{"compound": "BiCrCl6", "space_group": "C2", "method": "r2SCAN+U+rVV10", "formation energy from the elements [eV atom⁻¹]": -1.3}
{"compound": "CaCuAl", "space_group": "Pnma", "method": "r2SCAN meta-GGA", "perceptual lightness L*": 84, "CIE a*": 0.00, "CIE b*": -2, "CIELAB chroma C*": 2}